We ran r²SCAN with half a core hole on an O atom (of a hydroxyl; neighbours In at 2.19 Å (which has 6 O), In at 2.34 Å (6 O), In at 2.49 Å (6 O); H at 0.979 Å; 0.98 Å from the defect) at interstitial H (charge +1; as a hydroxyl; nearest metals In at 2.5 Å, In at 2.7 Å, In at 2.7 Å, In at 2.8 Å and In at 2.9 Å) in amorphous indium gallium oxide with an atomic In:Ga ratio of 2:1 (remark: such values missed their lab check; a learned potential made the glass) and found that its O K-edge XAS onset shift vs. the same atom in the defect-free structure is 2.29 eV and its O K-edge XAS spectral centroid relative to that of the same atom in the absence of the defect is 1.56 eV.
When an O atom (neighbours Zn at 1.83 Å (which has 3 O), Ga at 1.84 Å (4 O), In at 2.15 Å (6 O); 3.07 Å from the defect) at an O vacancy (charge +2; the missing O was bonded to 1 Ga and 3 Zn; nearest metals Ga at 2.3 Å, Zn at 2.6 Å, Zn at 3.1 Å, Zn at 3.5 Å and Ga at 3.6 Å) in amorphous InGaZnO4 of low density (5.53 g/cm³) is calculated with r²SCAN with half a core hole (remark: such values missed their lab check; a learned potential made the glass), the O K-edge XAS onset shift vs. the same atom in the defect-free structure is -0.88 eV and the O K-edge XAS spectral centroid relative to that of the same atom in the absence of the defect is -0.30 eV.
When an O atom (neighbours Zn at 1.84 Å (which has 3 O), Zn at 1.89 Å (4 O), Zn at 1.94 Å (4 O); 2.89 Å from the defect) at an O vacancy (charge 0; the missing O was bonded to 1 Ga and 2 Zn; nearest metals Ga at 1.6 Å, Zn at 1.7 Å, Zn at 2.4 Å, Zn at 2.8 Å and Zn at 2.8 Å) in amorphous gallium zinc oxide with an atomic Ga:Zn ratio of 1:5 is calculated with LAK with a full core hole on r²SCAN geometries (remark: such values missed their lab check; a learned potential made the glass), the O K-edge XAS onset shift vs. the same atom in the defect-free structure is -0.38 eV and the O K-edge XAS spectral centroid relative to that of the same atom in the absence of the defect is 0.02 eV.
We ran r²SCAN with half a core hole on an O atom (neighbours Ga at 1.82 Å (which has 4 O), Ga at 1.97 Å (4 O), In at 2.10 Å (5 O); 2.28 Å from the defect) at an O vacancy (charge +2; the missing O was bonded to 1 In and 2 Ga; nearest metals Ga at 2.2 Å, In at 2.3 Å, Ga at 2.7 Å, Ga at 2.9 Å and Ga at 3.3 Å) in amorphous indium gallium oxide with an atomic In:Ga ratio of 1:5 (remark: such values missed their lab check; a learned potential made the glass) and found that its O K-edge XAS onset shift vs. the same atom in the defect-free structure is -0.80 eV and its O K-edge XAS spectral centroid relative to that of the same atom in the absence of the defect is -0.25 eV.